r2SCAN+rVV10 predicts that Pd on Cd's site in Mg3CdTe4 (space group P-43m) (an ordered alloy) (remark: the spin is unsure) has a number of unpaired electrons per defect of charge -1 of 1, a number of unpaired electrons per defect of charge -2 of 0.0 and a m_loc(Pd), q = -1, PAW-sphere projection of 0.52 μ_B.
DFT-r2SCAN gives a gold substitutional on indium (Au_In) in AlInP2 (space group P-4m2, no. 115) (remark: the spin is unsure) a number of unpaired electrons per defect of charge +1 of 1, a number of unpaired electrons per defect of charge -1 of 1, a number of unpaired electrons per defect of charge -2 of 0.0, a m_loc(Au), q = +1, PAW-sphere projection of 0.14 μ_B and a m_loc(Au), q = -1, PAW-sphere projection of 0.18 μ_B.
DFT-r2SCAN gives a rhodium substitutional on hafnium (Rh_Hf) in HfZrO4 (HZO) (space group P2_1, no. 4) (an ordered alloy) (remark: the spin is unsure) a number of unpaired electrons per defect of charge +3 of 2, a number of unpaired electrons per defect of charge +2 of 3, a number of unpaired electrons per defect of charge +1 of 2, a number of unpaired electrons per defect of charge 0 of 1, a number of unpaired electrons per defect of charge -1 of 0.0 and a number of unpaired electrons per defect of charge -2 of 1.
DFT-r2SCAN predicts that a platinum substitutional on carbon (Pt_C) in Si2CN4 (silicon carbodiimide nitride) (space group Aea2, no. 41) (remark: the spin is unsure) has a number of unpaired electrons per defect of charge +1 of 1, a number of unpaired electrons per defect of charge 0 of 0.0, a number of unpaired electrons per defect of charge -1 of 1, a number of unpaired electrons per defect of charge -2 of 2, a number of unpaired electrons per defect of charge -3 of 1 and a number of unpaired electrons per defect of charge -4 of 0.0.
r2SCAN+rVV10 predicts that a boron interstitial defect (B_i) in cristobalite-like germanium diselenide (space group I-42d, no. 122) (remark: the spin is unsure; a lower state may be missing) has a number of unpaired electrons per defect of charge -3 of 0.0.
DFT-r2SCAN gives a copper interstitial defect (Cu_i) in LiNbO3-type lithium tantalate (remark: the spin is unsure; a lower state may be missing) a number of unpaired electrons per defect of charge 0 of 1.
r2SCAN+rVV10 gives a rhenium substitutional on indium (Re_In) in AlAs4In3 (space group P-43m, no. 215) (an ordered alloy) (remark: the spin is unsure) a number of unpaired electrons per defect of charge +2 of 2, a number of unpaired electrons per defect of charge +1 of 1, a number of unpaired electrons per defect of charge 0 of 0.0, a m_loc(Re), q = +2, PAW-sphere projection of 1.40 μ_B and a m_loc(Re), q = +1, PAW-sphere projection of 0.67 μ_B.
DFT-r2SCAN gives a platinum substitutional on germanium (Pt_Ge) in tetragonal germanium dioxide (remark: the spin is unsure) a number of unpaired electrons per defect of charge +1 of 1, a number of unpaired electrons per defect of charge 0 of 0.0 and a m_loc(Pt), q = +1, PAW-sphere projection of 0.35 μ_B.
DFT-r2SCAN predicts that a phosphorus substitutional on oxygen (P_O) in alpha-quartz silica has a number of unpaired electrons per defect of charge +4 of 1.